First-principles data

## MnCoPtGa (F-43m), (110) facet, 6.3 Å film
r²SCAN results
net moment: 1.37 μB per atom

## CoAgAl (I4mm), (100) facet, 8.7 Å film
r²SCAN results
net moment: 0.38 μB per atom

## CoPtCu3 (Cm)
r²SCAN+rVV10 results
net moment: 0.37 μB per atom

## Mn2ZrWO8 (Cmmm)
HSEsol results
remark: not the ground state
net moment: 0.67 μB per atom

## Li3SbNi2O6 (C2/m), (010) facet, 4.5 Å film
r²SCAN+rVV10 results
net moment: 0.33 μB per atom

## MgMn5Se6 (P-62m)
v2-sregTM results
net moment: 2.08 μB per atom

## Cr2PdTe6 (P-31m), freestanding sheet, 2 layers
r²SCAN results
net moment: 0.60 μB per atom

## NiAlS2 (I-42d), (110) facet, 3.7 Å film
HSE06 results
net moment: 0.25 μB per atom

## CoCrAs2 (Pmn2_1), (100) facet, 3.5 Å film
rMS-RPBEl results
net moment: 0.97 μB per atom

## MoWIr2Rh6Ni6 (I-42m)
r²SCAN+rVV10 results
net moment: 0.43 μB per atom

## Rh2NiGe (Fm-3m), (110) facet, 4.2 Å film
HSE06 results
remark: doubtful: the cells may be in different spin or electronic states, so their differences needn't come from the stated change
net moment: 0.55 μB per atom

## LaCrS3 (Pnma), (001) surface, 19.4 Å film
optB88-vdW results
net moment: 0.60 μB per atom

## double perovskite Ca2NiWO6, (010) facet, 8.3 Å film
HSE06 results
net moment: 0.20 μB per atom

## CoPt5, slab cut parallel to the (110) plane, about 8 Å thick ({100} on the underlying cubic axes), with Ni for the outermost Co
PBEsol results
net moment: 0.40 μB per atom

## ZrFeSb (P63mc)
HISS results
net moment: 0.66 μB per atom

## BaCo2F6 (P-31m), (11-20) facet, 10.6 Å film
r²SCAN results
net moment: 0.67 μB per atom